| crystal | symmetry | theory | remark | energy of mixing ΔE$_{mix}$ (reference states: In$_{3}$NP$_{2}$ and Al$_{3}$NP$_{2}$, both in space group Pm) [meV/atom] |
|---|---|---|---|---|
| AlIn$_{2}$NP$_{2}$ | Pm | TPSS | doubtful: it includes the strain energy of another functional's geometry | 34.06 |
| Al2InNP2 | Pm | TPSS | doubtful: it includes the strain energy of another functional's geometry | 22.89 |